Calculations on the recoil ejection of AlCl from the surface of reconstructed OH-terminated amorphous Al<sub>2</sub>O<sub>3</sub> surface after OH-to-Cl exchange at 5.4 nm⁻² (kick along the outward normal to the group fragment of 1 Al and 1 Cl as a whole with ligands that it shared with its neighbours, which has 3 Al-O and 1 Cl-Al bonds to the surface and whose Al lies 3.80 Å below the highest atom, 1.11 nm² cell at 0 K, one trajectory after a recoil of 28.84 eV) with r2SCAN molecular dynamics (remark: a learned potential made the glass) yield a kinetic energy of the fragment of 1 Al and 1 Cl along the normal (at 47.98 fs) of 11.07 eV, a kinetic energy of the fragment of 1 Al and 1 Cl along the normal (at 56.17 fs) of 10.24 eV, a kinetic energy of the fragment of 1 Al and 1 Cl along the normal (at 64.92 fs) of 9.56 eV, a kinetic energy of the fragment of 1 Al and 1 Cl along the normal (at 73.92 fs) of 9.10 eV, a kinetic energy of the fragment of 1 Al and 1 Cl along the normal (at 84.36 fs) of 8.78 eV and a kinetic energy of the fragment of 1 Al and 1 Cl along the normal (at 94.08 fs) of 8.59 eV.